First-principles data

non-crystalline InGaZnO₄ formed by cooling at 3 kelvin per picosecond, O vacancy (charge +1; the missing O was bonded to 3 In; nearest metals In at 2.1 Å, In at 2.2 Å, In at 2.3 Å, Zn at 2.9 Å and Ga at 3.4 Å) / HSE06 hybrid DFT (remark: not checked against measurements; a learned potential made the glass) / energy of charge state q minus the mean energy of states q−1 and q+1 (q is never stable when positive): 0.28 eV
amorphous Ga-Zn oxide (Ga:Zn = 2:1), O vacancy (charge +1; the missing O was bonded to 1 Ga and 2 Zn; nearest metals Zn at 1.5 Å, Ga at 2.0 Å, Zn at 2.8 Å, Ga at 3.0 Å and Zn at 3.1 Å) / HSE06 hybrid DFT (remark: not checked against measurements; a learned potential made the glass) / energy of charge state q minus the mean energy of states q−1 and q+1 (q is never stable when positive): 0.83 eV